## O$_6$PbTa$_2$ (C2/m)
r2SCAN meta-GGA results
lowest Γ-point phonon frequency excluding acoustic modes (imaginary reported as negative): 43.49 cm⁻¹
direction-averaged optical dielectric constant: 4.446
directionally averaged long-wavelength refractive index: 2.109

## RhTaZr$_2$ (Cmmm)
DFT-LDA results
electronic DOS in a window of about ±0.4 eV centered on the Fermi energy: 0.912 states/eV per atom

## K2GaAlO4 (P2/m)
r²SCAN+rVV10 results
remark: doubtful
hole effective mass m$_h$* harmonically averaged over directions: 1.402 m_e

## SSeZn$_2$ (P$\bar{4}$m2), 1 + 1 superlattice
r2SCAN meta-GGA results
remark: doubtful: two programs disagree under PBEsol
phonon thermal conductivity along the c-axis at 300 K: 17.00 W/m-K